{"formula": "tetragonal AlNbO4", "sg": "I4_1md", "xc": "vdW-DF2", "remark": "doubtful: it includes the strain energy of another functional's geometry", "ΔEf [eV/atom]": -3.1}
{"formula": "orthorhombic Al2Ba2Zn", "sg": "Immm", "case": "(010) slab, slab thickness = 13.7 Å", "xc": "LDA", "remark": "doubtful: it includes the strain energy of another functional's geometry", "surface energy per unit area [J/m²]": 0.7}
{"formula": "monoclinic CNTa4", "sg": "C2/m", "xc": "r²SCAN", "density of electronic states g(E) within roughly 0.2 eV on either side of the Fermi level [states/eV per atom]": 0.382}
{"formula": "triclinic Cs2HSbSn", "sg": "P-1", "case": "substitutional Ti impurity at the Sb site, 1 out of 6", "xc": "HLE17", "cell spin magnetic moment [μB]": 3, "largest atomic spin magnetic moment [μB]": 2.184}
{"formula": "monoclinic CsK2Pt2RbTe4", "sg": "C2", "xc": "r²SCAN", "remark": "doubtful", "harmonic average of the effective mass of holes over crystal directions [m0]": 0.932}
{"formula": "tetragonal CoMo6", "sg": "I4/mmm", "xc": "r²SCAN", "magnetic moment per atom [μB/atom]": 0.4}
{"formula": "trigonal PtSc6Te2", "sg": "P31m", "case": "neutral Te monovacancy, 27-atom host supercell", "xc": "HSE06", "density of electronic states g(E) within roughly 0.4 eV on either side of the Fermi level [states/eV per atom]": 0.789}
{"formula": "SrTiN2", "case": "(100) film, about 10 Å thick", "xc": "HISS+SOC", "calculated E_gap [eV]": 3.0}
{"formula": "ferroelectric LiO3Ta", "case": "substitutional Au impurity at the Ta site, 1 out of 14", "xc": "r²SCAN", "substitutional energy [eV]": 12.3}
{"formula": "cubic Mg4O16STe3", "sg": "P-43m", "xc": "GGA-PBEsol", "ΔEf [eV/atom]": -1.6}
{"formula": "monoclinic K2Na2O4Th", "sg": "C2/m", "case": "(001) slab, slab thickness = 7.1 Å", "xc": "r2SCAN+D3(BJ)-ATM", "CBM depth below vacuum [eV]": 0.8}
{"formula": "tetragonal CoTa8", "sg": "I4/mmm", "case": "(110) slab, slab thickness = 20.3 Å", "xc": "GGA-PBEsol", "density of electronic states g(E) within roughly 0.2 eV on either side of the Fermi level [states/eV per atom]": 0.938}
{"formula": "Pt4Ag5", "sg": "I4/mmm", "case": "neutral Pt vacancy, 27-atom cell", "xc": "r2SCAN-L", "density of electronic states g(E) within roughly 0.4 eV on either side of the Fermi level [states/eV per atom]": 0.609}
{"formula": "Ca3Y", "sg": "P4/nmm", "case": "neutral Ca vacancy (site 1 of 3), 32-atom cell", "xc": "LDA", "density of electronic states g(E) within roughly 0.4 eV on either side of the Fermi level [states/eV per atom]": 1.290}
{"formula": "trigonal CoGaY", "sg": "P31m", "case": "substitutional Hg impurity at the Ga site, 1 out of 9", "xc": "HSE06", "remark": "doubtful: the cells may differ in a second way, such as a distortion that only some of them made, so their differences needn't come from the stated change", "density of electronic states g(E) within roughly 0.4 eV on either side of the Fermi level [states/eV per atom]": 0.528}
{"formula": "cubic Cu2In", "sg": "Fd-3m", "case": "substitutional Cd impurity at the In site, 1 out of 8", "xc": "r2SCAN+SOC", "remark": "doubtful", "substitutional energy [eV]": 0.2}
{"formula": "Ba3NiGe2O8", "sg": "P-3m1", "xc": "r²SCAN", "largest atomic spin magnetic moment [μB]": 1.725}
{"formula": "W2SSeTe2", "sg": "P3m1", "case": "neutral Se vacancy, 24-atom cell, from the pure elements", "xc": "rev-vdW-DF2", "formation enthalpy [eV]": 3.6}
{"formula": "Sn4Bi2P", "sg": "R-3m", "xc": "MACE-MPA-0 (machine-learned potential)", "second-order elastic constant C44 [GPa]": 25.17, "VRH Poisson's ratio": 0.350, "polycrystalline P-wave velocity [km s⁻¹]": 2.584, "transverse wave speed cT in a polycrystalline solid [km s⁻¹]": 1.242, "Debye temperature from elastic constants [K]": 134.8}
{"formula": "monoclinic CoNiRh8", "sg": "P2/m", "xc": "PET-OMat-S (machine-learned potential)", "polycrystalline shear modulus in the Voigt-Reuss-Hill approximation [GPa]": 131.8, "Young's modulus E in the Hill approximation [GPa]": 329.2, "maximum zone-centre phonon frequency ω_max of the modelled cell [cm^-1]": 253.4, "ΔE_mix vs. R-3m Rh4Co and R-3m Rh4Ni [meV atom⁻¹]": -0.151, "VRH Poisson's ratio": 0.249, "polycrystalline P-wave velocity [km s⁻¹]": 5.841}
{"formula": "rhombohedral Hf3N8TiZr3", "sg": "R-3m", "case": "neutral interstitial C atom, relative to the pure elements, supercell of 60 atoms", "xc": "GGA-PBEsol", "remark": "doubtful", "formation enthalpy [eV]": 3.6}
{"formula": "rhombohedral ordered Hf0.5Ti0.5N", "sg": "R-3m", "case": "substitutional O impurity at the N site, 1 out of 14", "xc": "r²SCAN", "cell parameter a [Å]": 3.120, "c lattice constant [Å]": 15.14, "average bond length at the dopant site (6 nearest neighbors) [Å]": 2.294, "lattice volume change on a per-atom basis [%]": 0.246}
{"formula": "orthorhombic BeCd4Te5", "sg": "Imm2", "xc": "GGA-PBEsol", "minimum optical phonon frequency ω_min at the Γ point (imaginary modes negative) [cm^-1]": 29.89}
{"formula": "orthorhombic B2CoMn2", "sg": "Cmmm", "case": "substitutional Pd impurity at the Co site, 1 out of 6", "xc": "optPBE-vdW", "remark": "doubtful: it includes the strain energy of another functional's geometry", "substitutional energy [eV]": 0.6}
{"formula": "rhombohedral LaMg8Sb6", "sg": "R-3", "case": "(10-11) slab, slab thickness = 13.3 Å", "xc": "r2SCAN+SOC", "density of electronic states g(E) within roughly 0.2 eV on either side of the Fermi level [states/eV per atom]": 0.341}
{"formula": "tetragonal Mo5TaV4", "sg": "P4/mmm", "case": "(110) slab, slab thickness = 8.7 Å", "xc": "GGA-PBEsol", "work function φ [eV]": 4.7}
{"formula": "Rh4CuAl5", "sg": "P4/mmm", "case": "(110) surface, 8.4 Å film", "xc": "HISS", "calculated E_gap [eV]": 0.0}
{"formula": "tetragonal AgGaS4Zn2", "sg": "I-42m", "xc": "GGA-PBEsol", "Debye temperature from elastic constants [K]": 308.2}
{"formula": "orthorhombic AlLa2Si", "sg": "Pmc2_1", "case": "(010) slab, slab thickness = 12.1 Å", "xc": "LDA", "density of electronic states g(E) within roughly 0.2 eV on either side of the Fermi level [states/eV per atom]": 1.126}
{"formula": "monoclinic ordered Hf0.75Zr0.25O2", "sg": "C2/m", "case": "neutral O monovacancy (site 3 of 3), relative to the pure elements, supercell of 36 atoms", "xc": "r²SCAN", "remark": "doubtful: two programs disagree under PBEsol", "formation enthalpy [eV]": 7.3}
{"formula": "orthorhombic Co2S2Sc7", "sg": "Imm2", "xc": "r²SCAN", "volume per atom [A^3/atom]": 18}
{"formula": "trigonal CSi", "sg": "P3m1", "case": "substitutional Zn impurity at the Si site (site 4 of 5), 1 out of 20", "xc": "r²SCAN", "substitutional energy [eV]": 4.4}